{"formula": "Sr2TiNbS6", "sg": "P4/mmm", "xc": "SevenNet-0 (machine-learned potential)", "E_f [eV/atom]": -1.39}